Calculated properties

At the r2SCAN level, aluminum substituting for a threefold-coordinated silicon atom bonded to three nitrogen atoms close to the interface of SiO₂ on Si₃N₄ (2.0 Å into the a-Si₃N₄ from interface 1) (remark: one site in one model; one charge is only metastable; the glass itself may hold the carrier; includes a wider rearrangement of the stack; the same calculation in HSE06 missed its lab check) shows a (+2/0) charge transition level above the a-Si₃N₄ VBM of -0.07 eV and a (+1/0) charge transition level above the a-Si₃N₄ VBM of -0.24 eV.